First-principles data

Calculations on the (010) surface of PdNi3Si4 (P21/m) (3.4 Å film) with PBE yield a surface energy γ of 1.57 J/m2.

Calculations on MnP-type iridium monosilicide (001) (12.5 Å thick) with PBE (remark: doubtful: it includes the strain energy of another functional's geometry) yield a surface energy γ of 2.29 J/m2.

With vdW-DF2, we obtain for the (010) surface of TiGeO4 (Cmmm) (13.0 Å film) (remark: doubtful: it includes the strain energy of another functional's geometry) a surface energy γ of 0.83 J/m2.

With rigid-ion Morse (force field), we obtain for MgO2Zn (11-20) (P3m1, No. 156) (8.2 Å thick) a surface energy γ of 1.27 J/m2.

With PBEsol, we obtain for anatase iridium dioxide (110) (6.8 Å thick) a surface energy γ of 1.72 J/m2.

With PET-MAD-S 1.6 (machine-learned potential), we obtain for AuIn4Ir (11-20) (R-3m, No. 166) (6.9 Å thick) a surface energy γ of 0.93 J/m2.

With r2SCAN, we obtain for the (001) surface of FeSi-type RuSi (P213) (16.6 Å film) a surface energy γ of 2.28 J/m2.

With PBE+D3(BJ), we obtain for the (001) surface of beta-SbO2 (C2/c) (3.9 Å film) (remark: doubtful: it includes the strain energy of another functional's geometry) a surface energy γ of 1.09 J/m2.

With r2SCAN+rVV10, we obtain for the (111) surface of Ag (Fm-3m) (12.0 Å film) (remark: doubtful: it includes the strain energy of another functional's geometry) a surface energy γ of 1.16 J/m2. Experiment gives Ag (Fm-3m) a mean surface energy of 1.14 J/m² (crystal-vapour).

With PBE, we obtain for GePbSSe (100) (Pmn2_1, No. 31) (10.2 Å thick) a surface energy γ of 0.28 J/m2.

Calculations on α-strontium disilicide (001) (6.5 Å thick) with r2SCAN yield a surface energy γ of 0.92 J/m2.

Calculations on Mo2Ta2W (010) (Fmmm, No. 69) (9.1 Å thick) with EAM (force field) yield a surface energy γ of 2.19 J/m2.